Calculated properties

Formula & Symmetry & Method & Result \\
\hline
Br1 Cl1 H2 Sr2 & P4mm, #99 & GGA-PBEsol & hole mass (harmonic mean over directions) 0.789 m_e; shear modulus (Hill average) 22.81 GPa; Young's modulus (Hill average) 57.41 GPa; elastic constant C11 78.07 GPa; elastic constant C12 22.71 GPa \\
NbP & P-6m2 & GGA-PBEsol & volume 16 Å³ per atom \\